hexagonal La2O3 [P-3m1], Co substituting for La, charge -2, spin 1, about C1 symmetry, nucleus: La with 7 O at 2.37 to 2.71 Å and 1 Co at 3.10 Å, 3.1 Å from the atom with the most spin by HSE06 (remark: hardly checked against measurements for such a metal; the isotropic part lacks core polarization) → eigenvalue of the ¹³⁹La hyperfine interaction tensor with the smallest absolute value -3.06 MHz, middle eigenvalue of the ¹³⁹La hyperfine interaction tensor (ordered by absolute value) -3.45 MHz, principal ¹³⁹La hyperfine coupling of largest magnitude -4.82 MHz